{"formula": "Si(111) surface with each topmost Si atom bonded to one F atom", "case": "etch step (*Si)SiF3 + HCl(g) → *SiH + SiClF3(g) (HCl breaking the last Si-Si back bond; once the site has reacted with 2 F2), periodic slab with a lateral area of 1.15 nm²", "xc": "r2SCAN+rVV10", "remark": "an adsorbed atom starts beneath the surface; may include the relief of strain in an etched pit; other bonds change too; the product probably lies well above its usual form", "outward dipole difference per cell, μ_final − μ_initial, between the surfaces after and before the step, with any gaseous product desorbed [e Å]": 0.13}
{"formula": "α-cristobalite SiO2(101) surface with 4.9 single silanols/nm²", "case": "etch step (*O)3TiF + HF(g) → (*O)2TiF2···*OH (HF adding across the Ti-O back bond; Ti in place of the reacting Si atom), periodic slab with a lateral area of 1.63 nm²", "xc": "r2SCAN+rVV10", "out-of-plane dipole change per cell with the reaction products still adsorbed (relative to the surface before reaction, positive outwards) [e Å]": -0.14}
{"formula": "clean AlN(10-10)", "case": "etch step *NH + HCl(g) → Cl (on 1 Al) + *NH-H (HCl splitting its H-Cl bond; once the site has reacted with 1 HCl), periodic slab with a lateral area of 0.93 nm²", "xc": "r2SCAN+rVV10", "out-of-plane dipole change per cell with the reaction products still adsorbed (relative to the surface before reaction, positive outwards) [e Å]": -0.20}
{"formula": "otherwise hydrogen-terminated Si(001)-2×1 surface", "case": "reaction SnH3* + H* → SnH2* + H2(g) (elimination from an adsorbed fragment; the group's H leaves with the other site's H) at the two atoms of one dimer (Ge-SnH3 and Ge-H), periodic cell with a 2.36 nm² cross section", "xc": "r2SCAN+rVV10", "remark": "the path's product lies well above the lowest", "μ_after − μ_before for the surface in this step (per cell, outward component, without any gaseous product) [e Å]": 0.24}
{"formula": "non-crystalline Si3N4 with surface concentrations [NH2] = 4.3 nm⁻² and [NH] = 4.3 nm⁻²", "case": "etch step (*N)3Si(NH2) + HF(g) → (*N)2SiF(NH2) + *NH (HF breaking the Si-N back bond, with a neighbouring group of the surface as the proton's relay), initial d(Si-N) = 1.72, 1.75, 1.77, 1.77 Å at the reacting Si, 1.77 Å bond broken, cell area 1.16 nm²", "xc": "r2SCAN+rVV10", "remark": "its edge-sharing tetrahedra may be unusually reactive; one patch of a glass that a learned potential made; one site of one small amorphous model; the surface is metastable, as it has a lower form", "out-of-plane dipole change per cell with the reaction products still adsorbed (relative to the surface before reaction, positive outwards) [e Å]": -0.14}
{"formula": "bare GaN(10-10)", "case": "etch step *NH + HF(g) → F (on 1 Ga) + *NH-H (HF splitting its H-F bond; once the site has reacted with 1 HF), 0.99 nm² cell", "xc": "r2SCAN+rVV10", "out-of-plane dipole change per cell with the reaction products still adsorbed (relative to the surface before reaction, positive outwards) [e Å]": -0.20}
{"formula": "(100) germanium with a 2×1 dimer reconstruction and every dimer atom singly H-terminated", "case": "etch step (*Ge)2(*GeH)GeH + HF(g) + H2O(g) → (*Ge)(*GeH)GeHF + *GeH + H2O(g) (HF breaking the Ge-Ge back bond, with H2O as the proton's relay), periodic slab with a lateral area of 1.28 nm²", "xc": "r2SCAN+rVV10", "change in surface-normal dipole per cell at the TS vs. the pre-reaction surface (outward positive) [e Å]": 0.04, "Hirshfeld charge of the reacting F in the TS [e]": -0.20, "Hirshfeld charge of the reacting O in the TS [e]": -0.12, "outward dipole difference per cell, μ_final − μ_initial, between the surfaces after and before the step, with any gaseous product desorbed [e Å]": -0.18}
{"formula": "hydrogen-terminated 4H-SiC(0001) surface", "case": "neutral N atom on Si's site, periodic cell with a 0.98 nm² cross section", "xc": "r2SCAN+rVV10", "change in the cell's outward dipole (with N in the top atomic layer, without that site's H, from the slab with N in the fifth atomic layer) [e Å]": -0.05}